Co2PdPt4 (I4mm) by EAM (force field) (remark: without LO-TO splitting) => highest Γ-point phonon frequency 242 cm⁻¹
A15 W, ε_[111] = -1%, uniaxial by GFN1-xTB (tight binding) => ΔE vs. the undeformed cell 0.453 meV per atom, uniaxial tensile stress (negative in compression) -0.789 GPa
ScRh2Ga4 (R-3m) by optPBE-vdW => heat of formation -0.62 eV/atom
CaYB2O6 (R-3, no. 148) by DFT (r2SCAN) => heat of formation -2.97 eV/atom
Hf6MnAs2 (P-62m, no. 189) by DFT (r2SCAN) => electronic DOS in a window of about ±0.2 eV centered on the Fermi energy 0.638 states/eV per atom, near-EF spin polarization -5.31 %, maximum site-projected spin moment 2.316 μ_B
tI16-B2CO by mBEEF => hole effective mass (harmonic mean over directions) 0.672 m₀
GeSc2S4 (F222) by HSEsol => calculated bandgap energy 0.91 eV
Mg4Pt2GaSn (P-6m2, no. 187), ε_[1-100] = -0.5%, uniaxial by r2SCAN-L => electronic DOS in a window of about ±0.2 eV centered on the Fermi energy 0.175 states/eV per atom
CoAg2Cu2 (I4/mmm, no. 139) by PET-OMat-S (machine-learned potential) => elastic stiffness constant C44 55.33 GPa, Voigt-Reuss-Hill Poisson ratio ν_VRH 0.361, polycrystalline longitudinal elastic wave velocity vl 4.229 km/s, isotropic aggregate VS 1.971 km/s, Debye temperature from elastic constants 274.0 K
RhCu2Al4 (Cmmm, no. 65), biaxially strained by -1% in the (001) plane by DFT (r2SCAN) => electronic DOS in a window of about ±0.2 eV centered on the Fermi energy 0.231 states/eV per atom, mean in-plane stress σ∥ (positive = tensile) -2.928 GPa
Ru3Ni2Cu (P4mm) by DFT (PBEsol) => electronic DOS in a window of about ±0.2 eV centered on the Fermi energy 1.222 states/eV per atom
Cd4SnTe5 (R-3m) by SevenNet-l3i5 (machine-learned potential) => Hill shear modulus 18.20 GPa, Young's modulus (Voigt–Reuss–Hill average) 48.18 GPa, elastic stiffness constant C11 68.96 GPa, elastic stiffness constant C12 33.20 GPa, elastic stiffness constant C13 34.55 GPa, elastic stiffness constant C33 67.36 GPa
TaPd (P4/nmm, no. 129) by DFT-LDA => compression modulus 249 GPa
Ta (Im-3m), -0.5% biaxial strain in the (111) plane by PET-MAD-S 1.6 (machine-learned potential) => ΔE vs. the undeformed cell 0.546 meV per atom, mean in-plane stress σ∥ (positive = tensile) -0.976 GPa
V10CuAu (C2/m), +3% shear strain between [010] and [100] by hybrid DFT (HSE06) => calculated bandgap energy 0.00 eV
Fe3Co3Ni2 (Immm) by DFT (PBEsol) => polycrystalline longitudinal elastic wave velocity vl 6.082 km/s, isotropic aggregate VS 2.968 km/s, Debye temperature from elastic constants 448.6 K